## AlMn8Zr3 (Cm)
PBE results
cell volume per atom: 14 A^3/atom

## Zn7S4Se3 (R3m), ordering with R3m symmetry, 29% of pairs unlike
PBE0 results
calculated lowest direct bandgap: 3.243 eV

## ZnTiO3 (Pna21), +3% biaxial strain in the (001) plane
PET-OMat-S+D3(BJ) (machine-learned potential) results
cell volume per atom: 11 A^3/atom

## LaBiTi2O6 (P4/mmm)
PBE results
theoretical density: 7.137 g/cm³
average nearest-neighbour interatomic distance: 2.140 Å
a: 3.952 Å
lattice parameter c: 8.039 Å
average distance from the Ti site to its 6 nearest neighbors: 1.990 Å

## HfTi2O6 (C2)
LAK results
remark: doubtful: it includes the strain energy of another functional's geometry
formation energy: -3.4 eV/atom

## GeSi2N4 (Imma), (001) biaxial strain, ε = -0.8%
GFN1-xTB (tight binding) results
directional harmonic mean hole mass ⟨1/mh*⟩⁻¹: 1.394 m₀
strain energy: 1.647 meV atom⁻¹
average of the two in-plane principal stresses (tension taken as positive): -3.567 GPa

## MoHfLi2O6 (C2), (010) biaxial strain, ε = -1.6%
r²SCAN results
calculated lowest direct bandgap: 2.932 eV

## CoCr3S4Br4, two-dimensional crystal, εxx = +2.4%, other strain components zero, x ∥ shortest lattice vector
PET-OMat-S (machine-learned potential) results
strain energy: 4.407 meV atom⁻¹
uniaxial stress (tension positive): 2.061 N/m

## ordered Si0.5Ge0.5O2 (I4_1md)
LDA results
calculated band gap Eg: 2.9 eV

## lithium formate monohydrate (LiCH3O3)
MACE-MPA-0+D3(BJ) (machine-learned potential) results
cell volume per atom: 10 A^3/atom

## ordered ZrSe1.5Te0.5 (Cm), (100) biaxial strain, ε = -1%
PBE+D3(BJ) results
strain energy: 1.838 meV atom⁻¹
average of the two in-plane principal stresses (tension taken as positive): -1.103 GPa

## rock-salt BiGd
r2SCAN+D4 results
cell volume per atom: 32 A^3/atom

## AlNiRhFe (Pmmm)
PBEsol results
theoretical density: 8.250 g/cm³
average nearest-neighbour interatomic distance: 2.530 Å
a: 3.319 Å
b lattice parameter: 3.820 Å
lattice parameter c: 3.880 Å
average distance from the Ni site to its 12 nearest neighbors: 2.602 Å

## TiHfPb2O6 (P4mm)
PBE results
cell volume per atom: 14 A^3/atom

## NiK2Si2O6 (Fdd2)
PBE+U results
maximum spin magnetic moment on a single atom: 1.800 Bohr magnetons

## TiMoAlC (P-6m2)
PET-OMAD-S (machine-learned potential) results
min. optical phonon freq. at Γ (imag. as negative): 86.09 cm-1

## ordered W0.25Mo0.75S2 (Imm2)
LDA results
remark: doubtful: it includes the strain energy of another functional's geometry
formation energy: -1.2 eV/atom

## Zr2LaNaO6 (I-42m), (001) biaxial strain, ε = +1.5%
PBE results
remark: doubtful
effective mass of electrons: 1.20 m₀

## CsCl-type RhTi
LDA results
remark: doubtful: the cell is unstable against strain in DFT
elastic modulus C11: 169.8 GPa
elastic modulus C12: 248.4 GPa
elastic modulus C44: 63.72 GPa

## SnMgS2 (P4/nmm)
rVV10 results
directional harmonic mean hole mass ⟨1/mh*⟩⁻¹: 1.139 m₀

## Sn2ZnH6 (I4/mmm)
r²SCAN results
remark: doubtful: it includes the strain energy of another functional's geometry
formation energy: 0.5 eV/atom

## tetragonal RuNb, at a pressure of 5 GPa
vdW-DF-C09 results
Fermi-surface average of vF: 4.775 10⁵ m/s

## Sn3HfO8 (P2/m)
PBE results
directional harmonic mean hole mass ⟨1/mh*⟩⁻¹: 1.598 m₀

## Cu2YPS2 (I4/mmm)
MACE-MPA-0 (machine-learned potential) results
min. optical phonon freq. at Γ (imag. as negative): 29.74 cm-1